Relaxed structures from a DFT study of the reaction O-H* + Sn(OMe)4 → O-Sn(OMe)3* + MeOH (first ligand exchange) on amorphous InGaZnO4 with 6.9 OH per nm²

They can include metastable forms, forms that only their symmetry keeps from distorting, and reference structures, such as a clean host or a free molecule. Many lattices were held, and may come from another functional. Learned potentials proposed many of the starting structures, and made any amorphous part.

A slab (4 C, 12 Ga, 26 H, 12 In, 59 O, 1 Sn and 12 Zn atoms), relaxed in r2SCAN+rVV10 with the first 49 atoms held:
126
Lattice="10.829 0 0 0.3179 10.7511 0 0 0 30" pbc="T T F"
H 6.159 1.301 6.038
H 9.985 6.903 6
O 6.706 1.677 6.732
H 1.831 8.44 6.737
O 10.09 6.826 6.95
O 8.868 9.608 7.05
H 6.772 5.285 7.134
O 2.513 8.651 7.381
H 3.297 10.146 7.561
Zn 3.717 7.121 7.902
Zn 6.086 3.032 8.03
O 6.423 4.947 7.963
O 2.601 5.678 8.016
In 7.698 0.346 8.124
Zn 0.766 6.134 8.088
Ga 9.493 8.29 8.071
O 3.888 10.652 8.162
O 5.386 7.717 8.442
O 4.489 2.702 9.114
O 0.259 7.92 9.051
O 1.716 3.176 9.243
Zn 1.709 9.127 9.236
Ga 4.83 9.322 9.173
O 7.258 2.042 9.269
In 2.622 1.39 9.402
H 9.552 5.044 9.396
O 10.501 5.272 9.447
O 6.345 10.305 9.376
O 8.415 7.617 9.45
In 3.377 4.463 9.578
In 6.727 6.307 9.645
O 9.246 10.389 9.787
O 0.994 0.127 9.881
O 3.435 8.629 10.243
In 5.629 1.426 10.6
O 8.09 4.944 10.619
O 4.987 5.459 10.582
Ga 10.218 0.599 10.681
O 9.913 2.411 10.734
Zn 8.079 2.971 10.749
In 10.23 7.105 10.838
In 7.68 9.351 10.783
In 0.573 3.853 10.89
O 3.678 0.929 11.12
O 2.184 5.177 11.183
Zn 4.381 7.154 11.381
O 6.287 7.765 11.385
O 6.467 2.804 11.964
Zn 2.419 8.977 11.968
O 0.579 8.479 11.894
O 6.583 0.067 11.992
O 1.526 2.366 12.139
O 10.406 5.553 12.236
Zn 5.662 4.555 12.282
Ga 8.682 4.968 12.444
O 8.791 8.326 12.441
O 9.976 0.341 12.532
Ga 2.879 1.208 12.87
O 3.296 7.321 12.915
Ga 7.147 7.55 13.057
Ga 10.322 9.341 13.103
O 8.914 3.287 13.183
O 7.177 5.717 13.227
In 2.3 5.428 13.306
O 2.997 10.133 13.307
In 10.768 2.165 13.51
In 6.487 1.218 13.637
O 4.294 4.659 13.696
O 4.423 1.689 13.883
O 5.985 8.467 14.133
Zn 4.066 8.67 14.115
O 1.672 1.362 14.513
O 0.943 4.044 14.54
Ga 4.735 3.268 14.805
O 10.844 9.614 14.863
O 6.586 2.896 15.016
Ga 8.378 3.302 14.987
H 6.071 5.972 15.149
O 1.499 6.527 15.052
O 7.294 0.005 15.204
Zn 1.921 10.332 15.291
O 9.658 2.022 15.413
O 8.379 7.927 15.462
O 9.088 4.872 15.558
Ga 6.969 9.089 15.563
H 2.234 6.662 15.685
Zn 9.155 0.249 15.787
Ga 0.168 5.286 15.797
O 3.397 9.175 15.881
O 6.395 5.919 16.061
In 1.674 2.6 16.153
Zn 10.288 8.366 16.224
O 3.707 3.266 16.35
Ga 8.351 6.33 16.429
H 3.214 8.365 16.413
H 4.966 9.075 16.805
O 10.234 6.633 16.919
O 5.844 8.673 17.027
O 1.412 0.731 17.088
H 4.075 3.871 17.077
O 3.463 6.869 17.152
O 0.733 4.128 17.254
O 9.937 9.973 17.378
H 0.605 0.567 17.595
Sn 5.421 6.626 17.763
H 1.518 6.78 17.847
H 6.725 3.663 17.945
H 1.163 4.564 17.996
O 7.526 6.459 18.144
H 9.297 9.889 18.09
O 4.915 4.693 18.166
C 2.538 6.774 18.246
C 5.904 3.802 18.662
H 5.436 2.827 18.833
H 2.712 5.857 18.825
H 2.638 7.619 18.935
H 9.249 6.882 19.183
C 8.172 7.028 19.285
H 4.224 9.129 19.294
H 7.951 8.099 19.356
H 6.323 4.159 19.61
O 5.179 7.283 19.62
H 5.91 9.236 19.813
C 4.988 8.647 19.923
H 7.802 6.542 20.189
H 4.658 8.718 20.965

A slab (4 C, 12 Ga, 26 H, 12 In, 59 O, 1 Sn and 12 Zn atoms), relaxed in r2SCAN+rVV10 with the first 49 atoms held:
126
Lattice="10.829 0 0 0.3179 10.7511 0 0 0 30" pbc="T T F"
H 6.159 1.301 6.038
H 9.985 6.903 6
O 6.706 1.677 6.732
H 1.831 8.44 6.737
O 10.09 6.826 6.95
O 8.868 9.608 7.05
H 6.772 5.285 7.134
O 2.513 8.651 7.381
H 3.297 10.146 7.561
Zn 3.717 7.121 7.902
Zn 6.086 3.032 8.03
O 6.423 4.947 7.963
O 2.601 5.678 8.016
In 7.698 0.346 8.124
Zn 0.766 6.134 8.088
Ga 9.493 8.29 8.071
O 3.888 10.652 8.162
O 5.386 7.717 8.442
O 4.489 2.702 9.114
O 0.259 7.92 9.051
O 1.716 3.176 9.243
Zn 1.709 9.127 9.236
Ga 4.83 9.322 9.173
O 7.258 2.042 9.269
In 2.622 1.39 9.402
H 9.552 5.044 9.396
O 10.501 5.272 9.447
O 6.345 10.305 9.376
O 8.415 7.617 9.45
In 3.377 4.463 9.578
In 6.727 6.307 9.645
O 9.246 10.389 9.787
O 0.994 0.127 9.881
O 3.435 8.629 10.243
In 5.629 1.426 10.6
O 8.09 4.944 10.619
O 4.987 5.459 10.582
Ga 10.218 0.599 10.681
O 9.913 2.411 10.734
Zn 8.079 2.971 10.749
In 10.23 7.105 10.838
In 7.68 9.351 10.783
In 0.573 3.853 10.89
O 3.678 0.929 11.12
O 2.184 5.177 11.183
Zn 4.381 7.154 11.381
O 6.287 7.765 11.385
O 6.467 2.804 11.964
Zn 2.419 8.977 11.968
O 0.577 8.472 11.915
O 6.583 0.067 11.99
O 1.53 2.37 12.142
O 10.405 5.546 12.221
Zn 5.669 4.555 12.279
Ga 8.679 4.981 12.44
O 8.783 8.33 12.441
O 9.985 0.341 12.54
Ga 2.882 1.211 12.874
O 3.293 7.328 12.914
Ga 7.138 7.57 13.077
Ga 10.296 9.342 13.103
O 8.931 3.3 13.172
O 7.176 5.731 13.226
In 2.313 5.418 13.286
O 2.983 10.132 13.324
In 10.774 2.175 13.513
In 6.467 1.174 13.66
O 4.295 4.65 13.682
O 4.415 1.682 13.908
O 5.972 8.478 14.148
Zn 4.08 8.675 14.106
O 1.674 1.382 14.517
O 1.01 4.059 14.569
H 1.122 7.491 14.683
Ga 4.758 3.279 14.807
O 1.325 6.56 14.842
O 10.859 9.532 14.869
O 6.598 2.872 15.005
Ga 8.379 3.304 14.967
H 6.141 5.982 15.158
O 7.564 10.702 15.225
Zn 1.867 10.365 15.278
O 9.644 2.004 15.388
O 9.099 4.87 15.536
O 8.342 7.918 15.468
Ga 6.876 9.044 15.68
Zn 9.077 0.26 15.781
Ga 10.978 5.32 15.756
O 3.206 9.006 15.871
O 6.422 5.856 16.076
In 1.732 2.643 16.152
Zn 10.153 8.417 16.314
O 3.757 3.297 16.367
Ga 8.344 6.309 16.429
H 3.897 9.366 16.459
H 3.226 7.677 16.574
O 10.233 6.645 16.916
O 1.478 0.755 17.08
H 4.098 3.967 17.06
O 5.796 8.63 17.078
O 0.75 4.172 17.218
O 3.411 6.861 17.167
O 9.906 10.048 17.399
H 0.685 0.605 17.612
Sn 5.507 6.755 17.772
H 1.458 6.827 17.864
H 1.076 4.59 18.02
O 4.839 4.848 18.141
H 9.244 10.003 18.095
H 6.598 3.717 18.234
O 7.583 6.383 18.181
C 2.472 6.905 18.266
C 5.711 3.967 18.832
H 2.578 7.839 18.825
H 2.712 6.074 18.928
H 5.17 3.038 19.045
H 8.215 8.06 19.247
H 9.294 6.642 19.296
C 8.251 6.964 19.299
H 4.416 9.225 19.512
O 5.144 7.262 19.662
H 6.041 4.402 19.783
H 6.124 9.097 19.935
C 5.145 8.614 20.065
H 7.751 6.647 20.216
H 4.883 8.649 21.129

A slab (4 C, 12 Ga, 26 H, 12 In, 59 O, 1 Sn and 12 Zn atoms), relaxed in r2SCAN+rVV10 with the first 49 atoms held:
126
Lattice="10.829 0 0 0.3179 10.7511 0 0 0 30" pbc="T T F"
H 6.159 1.301 6.038
H 9.985 6.903 6
O 6.706 1.677 6.732
H 1.831 8.44 6.737
O 10.09 6.826 6.95
O 8.868 9.608 7.05
H 6.772 5.285 7.134
O 2.513 8.651 7.381
H 3.297 10.146 7.561
Zn 3.717 7.121 7.902
Zn 6.086 3.032 8.03
O 6.423 4.947 7.963
O 2.601 5.678 8.016
In 7.698 0.346 8.124
Zn 0.766 6.134 8.088
Ga 9.493 8.29 8.071
O 3.888 10.652 8.162
O 5.386 7.717 8.442
O 4.489 2.702 9.114
O 0.259 7.92 9.051
O 1.716 3.176 9.243
Zn 1.709 9.127 9.236
Ga 4.83 9.322 9.173
O 7.258 2.042 9.269
In 2.622 1.39 9.402
H 9.552 5.044 9.396
O 10.501 5.272 9.447
O 6.345 10.305 9.376
O 8.415 7.617 9.45
In 3.377 4.463 9.578
In 6.727 6.307 9.645
O 9.246 10.389 9.787
O 0.994 0.127 9.881
O 3.435 8.629 10.243
In 5.629 1.426 10.6
O 8.09 4.944 10.619
O 4.987 5.459 10.582
Ga 10.218 0.599 10.681
O 9.913 2.411 10.734
Zn 8.079 2.971 10.749
In 10.23 7.105 10.838
In 7.68 9.351 10.783
In 0.573 3.853 10.89
O 3.678 0.929 11.12
O 2.184 5.177 11.183
Zn 4.381 7.154 11.381
O 6.287 7.765 11.385
O 6.467 2.804 11.964
Zn 2.419 8.977 11.968
O 0.561 8.512 11.878
O 6.562 0.054 12.004
O 1.528 2.364 12.151
O 10.406 5.542 12.218
Zn 5.663 4.563 12.287
Ga 8.682 4.976 12.44
O 9.959 0.349 12.53
O 8.763 8.33 12.456
Ga 2.887 1.201 12.876
O 3.284 7.313 12.885
Ga 7.12 7.549 13.072
Ga 10.293 9.342 13.1
O 8.926 3.301 13.194
O 7.18 5.716 13.232
In 2.293 5.424 13.286
O 3.043 10.122 13.315
In 10.765 2.159 13.513
In 6.479 1.229 13.635
O 4.29 4.665 13.693
O 4.418 1.701 13.901
Zn 4.039 8.615 14.146
O 5.95 8.379 14.243
O 1.659 1.34 14.516
O 1.007 4.045 14.571
Ga 4.746 3.29 14.81
O 1.249 6.596 14.77
O 10.77 9.646 14.859
O 6.597 2.905 15.017
Ga 8.388 3.325 14.993
O 7.259 0.007 15.213
H 1.776 7.34 15.157
H 6.057 6.172 15.323
Zn 1.865 10.327 15.284
O 9.658 2.032 15.426
O 8.401 7.914 15.474
O 9.122 4.871 15.597
O 2.794 8.668 15.647
Ga 6.999 9.077 15.6
Zn 9.125 0.26 15.781
Ga 0.204 5.335 15.77
In 1.678 2.601 16.149
O 6.439 5.962 16.187
Zn 10.287 8.393 16.247
O 3.726 3.252 16.363
Ga 8.405 6.334 16.472
H 3.149 8.263 16.482
O 10.286 6.655 16.94
O 1.474 0.715 17.09
H 4.065 3.853 17.092
O 0.899 4.23 17.227
O 6.14 8.669 17.235
O 9.933 10.008 17.39
O 3.735 7.196 17.517
H 5.425 9.269 17.485
H 0.677 0.52 17.603
H 6.738 3.575 17.901
H 0.358 4.204 18.021
Sn 5.593 6.59 17.995
H 1.735 7.149 17.99
H 9.292 9.913 18.101
O 4.989 4.67 18.259
O 7.696 6.334 18.251
C 2.685 6.782 18.395
H 2.63 5.693 18.461
C 5.954 3.711 18.661
H 5.45 2.748 18.8
H 9.478 6.763 19.179
C 8.409 6.871 19.371
H 2.824 7.189 19.404
H 8.165 7.929 19.508
H 6.431 3.991 19.608
H 4.343 8.915 19.589
O 5.535 7.211 19.886
H 6.028 9.233 20.065
C 5.183 8.538 20.194
H 8.117 6.334 20.274
H 4.872 8.581 21.244

A slab (4 C, 12 Ga, 26 H, 12 In, 59 O, 1 Sn and 12 Zn atoms), relaxed in r2SCAN+rVV10 with the first 49 atoms held:
126
Lattice="10.829 0 0 0.3179 10.7511 0 0 0 30" pbc="T T F"
H 6.159 1.301 6.038
H 9.985 6.903 6
O 6.706 1.677 6.732
H 1.831 8.44 6.737
O 10.09 6.826 6.95
O 8.868 9.608 7.05
H 6.772 5.285 7.134
O 2.513 8.651 7.381
H 3.297 10.146 7.561
Zn 3.717 7.121 7.902
Zn 6.086 3.032 8.03
O 6.423 4.947 7.963
O 2.601 5.678 8.016
In 7.698 0.346 8.124
Zn 0.766 6.134 8.088
Ga 9.493 8.29 8.071
O 3.888 10.652 8.162
O 5.386 7.717 8.442
O 4.489 2.702 9.114
O 0.259 7.92 9.051
O 1.716 3.176 9.243
Zn 1.709 9.127 9.236
Ga 4.83 9.322 9.173
O 7.258 2.042 9.269
In 2.622 1.39 9.402
H 9.552 5.044 9.396
O 10.501 5.272 9.447
O 6.345 10.305 9.376
O 8.415 7.617 9.45
In 3.377 4.463 9.578
In 6.727 6.307 9.645
O 9.246 10.389 9.787
O 0.994 0.127 9.881
O 3.435 8.629 10.243
In 5.629 1.426 10.6
O 8.09 4.944 10.619
O 4.987 5.459 10.582
Ga 10.218 0.599 10.681
O 9.913 2.411 10.734
Zn 8.079 2.971 10.749
In 10.23 7.105 10.838
In 7.68 9.351 10.783
In 0.573 3.853 10.89
O 3.678 0.929 11.12
O 2.184 5.177 11.183
Zn 4.381 7.154 11.381
O 6.287 7.765 11.385
O 6.467 2.804 11.964
Zn 2.419 8.977 11.968
O 0.561 8.514 11.876
O 6.566 0.055 12.006
O 1.527 2.364 12.152
O 10.406 5.541 12.217
Zn 5.661 4.561 12.287
Ga 8.681 4.976 12.44
O 9.957 0.349 12.529
O 8.764 8.329 12.453
Ga 2.885 1.202 12.876
O 3.284 7.314 12.885
Ga 7.122 7.55 13.074
Ga 10.292 9.343 13.098
O 8.926 3.3 13.19
O 7.178 5.717 13.232
In 2.292 5.43 13.287
O 3.038 10.125 13.313
In 10.764 2.158 13.511
In 6.476 1.229 13.637
O 4.292 4.669 13.7
O 4.416 1.704 13.901
Zn 4.034 8.62 14.146
O 5.945 8.39 14.232
O 1.657 1.343 14.52
O 1.013 4.051 14.572
O 1.219 6.614 14.748
Ga 4.745 3.29 14.813
O 10.762 9.652 14.858
O 6.596 2.906 15.017
Ga 8.387 3.325 14.988
H 1.758 7.349 15.138
O 7.244 0.012 15.23
H 6.054 6.109 15.276
Zn 1.861 10.332 15.293
O 9.655 2.032 15.424
O 8.389 7.91 15.451
O 9.127 4.871 15.587
O 2.782 8.669 15.639
Ga 6.987 9.078 15.594
Zn 9.118 0.262 15.78
Ga 0.205 5.344 15.764
O 6.433 5.938 16.15
In 1.676 2.61 16.15
Zn 10.278 8.393 16.235
O 3.732 3.236 16.372
H 3.141 8.214 16.446
Ga 8.397 6.332 16.453
O 10.274 6.659 16.937
O 1.457 0.728 17.094
H 4.057 3.836 17.102
O 0.92 4.257 17.221
O 6.119 8.612 17.206
O 3.68 6.985 17.35
O 9.912 10.001 17.387
H 0.661 0.535 17.607
H 5.626 9.283 17.694
H 6.744 3.556 17.915
Sn 5.561 6.574 17.93
H 1.702 6.996 17.914
H 0.402 4.254 18.032
H 9.271 9.9 18.097
O 7.669 6.303 18.221
O 5.002 4.65 18.305
C 2.685 6.816 18.363
C 5.982 3.703 18.694
H 2.693 5.793 18.756
H 5.487 2.741 18.869
H 9.438 6.846 19.121
H 2.835 7.52 19.19
C 8.38 6.752 19.377
H 6.49 4 19.622
O 5.448 7.464 19.71
H 7.98 7.711 19.716
H 8.26 6.021 20.182
H 4.496 5.867 20.689
C 5.174 6.711 20.873
H 6.095 6.308 21.322
H 4.703 7.369 21.612

A slab (4 C, 12 Ga, 26 H, 12 In, 59 O, 1 Sn and 12 Zn atoms), relaxed in r2SCAN+rVV10 with the first 49 atoms held:
126
Lattice="10.829 0 0 0.3179 10.7511 0 0 0 30" pbc="T T F"
H 6.159 1.301 6.038
H 9.985 6.903 6
O 6.706 1.677 6.732
H 1.831 8.44 6.737
O 10.09 6.826 6.95
O 8.868 9.608 7.05
H 6.772 5.285 7.134
O 2.513 8.651 7.381
H 3.297 10.146 7.561
Zn 3.717 7.121 7.902
Zn 6.086 3.032 8.03
O 6.423 4.947 7.963
O 2.601 5.678 8.016
In 7.698 0.346 8.124
Zn 0.766 6.134 8.088
Ga 9.493 8.29 8.071
O 3.888 10.652 8.162
O 5.386 7.717 8.442
O 4.489 2.702 9.114
O 0.259 7.92 9.051
O 1.716 3.176 9.243
Zn 1.709 9.127 9.236
Ga 4.83 9.322 9.173
O 7.258 2.042 9.269
In 2.622 1.39 9.402
H 9.552 5.044 9.396
O 10.501 5.272 9.447
O 6.345 10.305 9.376
O 8.415 7.617 9.45
In 3.377 4.463 9.578
In 6.727 6.307 9.645
O 9.246 10.389 9.787
O 0.994 0.127 9.881
O 3.435 8.629 10.243
In 5.629 1.426 10.6
O 8.09 4.944 10.619
O 4.987 5.459 10.582
Ga 10.218 0.599 10.681
O 9.913 2.411 10.734
Zn 8.079 2.971 10.749
In 10.23 7.105 10.838
In 7.68 9.351 10.783
In 0.573 3.853 10.89
O 3.678 0.929 11.12
O 2.184 5.177 11.183
Zn 4.381 7.154 11.381
O 6.287 7.765 11.385
O 6.467 2.804 11.964
Zn 2.419 8.977 11.968
O 0.561 8.514 11.876
O 6.567 0.056 12.005
O 1.526 2.363 12.151
O 10.405 5.541 12.217
Zn 5.659 4.561 12.287
Ga 8.68 4.976 12.44
O 9.957 0.349 12.529
O 8.763 8.329 12.453
Ga 2.884 1.201 12.876
O 3.283 7.312 12.884
Ga 7.12 7.55 13.073
Ga 10.291 9.342 13.098
O 8.925 3.3 13.193
O 7.177 5.716 13.232
In 2.291 5.428 13.287
O 3.037 10.124 13.315
In 10.763 2.158 13.511
In 6.477 1.229 13.636
O 4.29 4.667 13.7
O 4.416 1.702 13.9
Zn 4.033 8.617 14.146
O 5.944 8.391 14.23
O 1.657 1.343 14.519
O 1.009 4.049 14.571
O 1.219 6.611 14.748
Ga 4.741 3.287 14.813
O 10.761 9.651 14.859
O 6.594 2.907 15.016
Ga 8.385 3.324 14.991
H 1.756 7.347 15.138
O 7.244 0.013 15.23
H 6.057 6.105 15.278
Zn 1.86 10.331 15.29
O 9.655 2.032 15.426
O 8.387 7.911 15.455
O 9.124 4.871 15.59
O 2.781 8.667 15.639
Ga 6.984 9.079 15.594
Zn 9.117 0.262 15.782
Ga 0.202 5.342 15.764
In 1.667 2.607 16.151
O 6.435 5.937 16.153
Zn 10.275 8.394 16.237
O 3.726 3.236 16.371
H 3.14 8.212 16.445
Ga 8.396 6.333 16.457
O 10.274 6.659 16.937
O 1.453 0.724 17.092
H 4.051 3.836 17.1
O 0.917 4.256 17.222
O 6.116 8.614 17.206
O 3.68 6.981 17.347
O 9.917 10.003 17.39
H 0.655 0.528 17.603
H 5.619 9.285 17.689
H 6.729 3.553 17.808
Sn 5.561 6.571 17.932
H 1.701 6.98 17.907
H 0.399 4.253 18.031
H 9.276 9.902 18.1
O 7.67 6.311 18.227
O 5.014 4.645 18.309
C 2.685 6.812 18.359
C 6.009 3.687 18.628
H 5.519 2.723 18.807
H 2.701 5.794 18.762
H 9.439 6.878 19.112
H 2.828 7.526 19.179
C 8.383 6.786 19.373
H 6.566 3.962 19.533
O 5.443 7.461 19.714
H 7.979 7.749 19.695
H 8.268 6.069 20.192
H 4.242 6.136 20.809
C 5.192 6.685 20.867
H 5.986 5.948 21.061
H 5.146 7.359 21.729

A slab (4 C, 12 Ga, 26 H, 12 In, 59 O, 1 Sn and 12 Zn atoms), relaxed in r2SCAN+rVV10 with the first 49 atoms held:
126
Lattice="10.829 0 0 0.3179 10.7511 0 0 0 30" pbc="T T F"
H 6.159 1.301 6.038
H 9.985 6.903 6
O 6.706 1.677 6.732
H 1.832 8.44 6.737
O 10.09 6.826 6.95
O 8.868 9.608 7.05
H 6.772 5.285 7.134
O 2.513 8.651 7.381
H 3.297 10.146 7.561
Zn 3.717 7.121 7.902
Zn 6.086 3.032 8.03
O 6.423 4.947 7.963
O 2.601 5.678 8.016
In 7.698 0.346 8.124
Zn 0.766 6.134 8.088
Ga 9.493 8.29 8.071
O 3.888 10.652 8.162
O 5.386 7.717 8.442
O 4.489 2.702 9.114
O 0.259 7.92 9.051
O 1.716 3.176 9.243
Zn 1.709 9.127 9.236
Ga 4.83 9.322 9.173
O 7.258 2.042 9.269
In 2.622 1.39 9.402
H 9.552 5.044 9.396
O 10.501 5.272 9.447
O 8.415 7.617 9.45
O 6.345 10.305 9.376
In 3.377 4.463 9.578
In 6.727 6.307 9.645
O 9.246 10.39 9.787
O 0.994 0.127 9.881
O 3.435 8.628 10.243
In 5.629 1.426 10.6
O 8.09 4.944 10.619
O 4.987 5.459 10.582
Ga 10.218 0.599 10.681
O 9.913 2.411 10.734
Zn 8.079 2.971 10.749
In 10.23 7.105 10.838
In 7.68 9.351 10.783
In 0.573 3.853 10.89
O 3.678 0.929 11.12
O 2.184 5.177 11.183
Zn 4.381 7.154 11.381
O 6.286 7.765 11.385
O 6.467 2.804 11.964
Zn 2.419 8.978 11.968
O 0.561 8.511 11.879
O 6.557 0.05 12.005
O 1.528 2.367 12.152
O 10.407 5.544 12.219
Zn 5.663 4.563 12.288
Ga 8.682 4.976 12.44
O 9.959 0.349 12.53
O 8.759 8.331 12.458
Ga 2.888 1.205 12.876
O 3.283 7.314 12.885
Ga 7.117 7.546 13.074
Ga 10.29 9.344 13.098
O 8.928 3.304 13.196
O 7.181 5.714 13.23
In 2.293 5.425 13.287
O 3.047 10.125 13.31
In 10.764 2.162 13.514
In 6.479 1.227 13.634
O 4.286 4.66 13.688
O 4.418 1.701 13.903
Zn 4.039 8.62 14.139
O 5.947 8.353 14.269
O 1.658 1.34 14.514
O 1.002 4.043 14.576
Ga 4.754 3.293 14.81
O 1.271 6.582 14.795
O 10.77 9.638 14.857
O 6.599 2.899 15.011
Ga 8.386 3.321 14.996
H 1.789 7.338 15.174
O 7.585 10.747 15.2
Zn 1.863 10.328 15.28
O 9.658 2.027 15.423
H 6.037 6.28 15.374
O 8.398 7.896 15.478
O 9.118 4.861 15.616
O 2.792 8.67 15.641
Ga 7.007 9.074 15.611
Zn 9.13 0.256 15.78
Ga 0.205 5.328 15.783
In 1.689 2.603 16.146
O 6.407 5.968 16.214
Zn 10.286 8.38 16.24
O 3.732 3.261 16.362
Ga 8.401 6.323 16.488
H 3.178 8.319 16.488
O 10.287 6.647 16.946
O 1.482 0.717 17.089
H 4.098 3.845 17.093
O 0.9 4.217 17.246
O 6.194 8.691 17.277
O 9.929 9.996 17.385
H 5.438 9.254 17.496
H 0.688 0.525 17.606
O 3.798 7.4 17.61
H 0.31 4.147 18.003
Sn 5.615 6.616 18.028
H 1.802 7.453 18.093
H 9.284 9.901 18.093
O 4.959 4.708 18.233
H 2.52 5.835 18.159
O 7.71 6.329 18.27
C 2.702 6.893 18.37
H 9.508 6.76 19.168
H 4.457 3.111 19.411
C 8.442 6.852 19.385
H 2.874 7.017 19.447
C 4.742 4.163 19.527
H 8.189 7.905 19.549
H 4.356 8.843 19.768
O 5.57 7.141 19.95
H 5.65 4.208 20.14
H 3.945 4.687 20.068
H 6.06 9.161 20.166
H 8.175 6.293 20.283
C 5.227 8.457 20.319
H 4.975 8.464 21.385

A slab (3 C, 12 Ga, 22 H, 12 In, 58 O, 1 Sn and 12 Zn atoms), relaxed in r2SCAN+rVV10 with the first 49 atoms held:
120
Lattice="10.829 0 0 0.3179 10.7511 0 0 0 30" pbc="T T F"
H 6.159 1.301 6.038
H 9.985 6.903 6
O 6.706 1.677 6.732
H 1.831 8.44 6.737
O 10.09 6.826 6.95
O 8.868 9.608 7.05
H 6.772 5.285 7.134
O 2.513 8.651 7.381
H 3.297 10.146 7.561
Zn 3.717 7.121 7.902
Zn 6.086 3.032 8.03
O 6.423 4.947 7.963
O 2.601 5.678 8.016
In 7.698 0.346 8.124
Zn 0.766 6.134 8.088
Ga 9.493 8.29 8.071
O 3.888 10.652 8.162
O 5.386 7.717 8.442
O 4.489 2.702 9.114
O 0.259 7.92 9.051
O 1.716 3.176 9.243
Zn 1.709 9.127 9.236
Ga 4.83 9.322 9.173
O 7.258 2.042 9.269
In 2.622 1.39 9.402
H 9.552 5.044 9.396
O 10.501 5.272 9.447
O 6.345 10.305 9.376
O 8.415 7.617 9.45
In 3.377 4.463 9.578
In 6.727 6.307 9.645
O 9.246 10.389 9.787
O 0.994 0.127 9.881
O 3.435 8.629 10.243
In 5.629 1.426 10.6
O 8.09 4.944 10.619
O 4.987 5.459 10.582
Ga 10.218 0.599 10.681
O 9.913 2.411 10.734
Zn 8.079 2.971 10.749
In 10.23 7.105 10.838
In 7.68 9.351 10.783
In 0.573 3.853 10.89
O 3.678 0.929 11.12
O 2.184 5.177 11.183
Zn 4.381 7.154 11.381
O 6.287 7.765 11.385
O 6.467 2.804 11.964
Zn 2.419 8.977 11.968
O 0.568 8.504 11.878
O 6.572 0.064 11.992
O 1.526 2.357 12.129
O 10.408 5.549 12.227
Zn 5.675 4.564 12.279
Ga 8.682 4.981 12.442
O 8.775 8.318 12.444
O 9.954 0.341 12.527
Ga 2.88 1.196 12.868
O 3.282 7.317 12.896
Ga 7.128 7.555 13.071
Ga 10.291 9.335 13.091
O 8.917 3.305 13.192
O 7.186 5.721 13.245
In 2.311 5.426 13.295
O 3.041 10.109 13.325
In 10.75 2.165 13.483
In 6.471 1.21 13.642
O 4.308 4.672 13.683
O 4.404 1.692 13.916
O 5.972 8.438 14.174
Zn 4.067 8.601 14.155
O 1.636 1.329 14.474
O 0.991 4.05 14.541
Ga 4.739 3.289 14.798
O 10.801 9.602 14.846
O 1.392 6.546 14.92
O 6.587 2.905 15.007
Ga 8.382 3.309 14.995
Zn 1.877 10.292 15.217
O 7.61 10.738 15.173
H 6.152 5.935 15.323
O 9.664 2.019 15.41
H 1.926 7.22 15.39
O 8.36 7.933 15.528
O 9.129 4.846 15.619
Ga 6.919 9.102 15.634
Zn 9.137 0.238 15.752
Ga 0.212 5.3 15.794
O 2.955 8.728 15.783
In 1.656 2.564 16.11
O 6.487 5.835 16.228
O 3.662 3.369 16.327
Zn 10.273 8.383 16.255
Ga 8.422 6.328 16.478
H 3.524 8.942 16.537
H 3.742 4.249 16.776
O 10.293 6.637 16.941
O 1.5 0.671 17.036
O 5.789 8.799 17.04
O 0.78 4.103 17.248
O 9.982 10.019 17.374
O 3.99 5.904 17.489
H 0.706 0.464 17.55
H 10.881 3.906 17.847
Sn 5.656 6.982 17.779
H 2.318 7.118 17.821
H 9.346 9.948 18.092
O 7.658 6.497 18.25
C 2.861 6.289 18.293
H 2.188 5.436 18.364
H 9.409 7.022 19.19
H 3.173 6.584 19.298
C 8.334 7.157 19.328
H 8.093 8.226 19.336
O 5.366 7.361 19.709
H 5.546 9.452 19.701
H 3.882 8.847 19.754
C 4.91 8.648 20.091
H 8.004 6.725 20.273
H 4.922 8.69 21.185
